Computed values

At the r²SCAN level, a (113)-oriented MgCdS2 surface (P-4m2, tetragonal) shows a surface energy of 0.73 J/m2.